Computed values

[DFT-LDA] monoclinic TaTiCo₄Al₁₀ (space group C2/m, No. 12) (remark: doubtful: it includes the strain energy of another functional's geometry): energy relative to the composition-weighted average of TiCo₂Al₅ and TaCo₂Al₅ in their P2/m forms = 0.534 meV/atom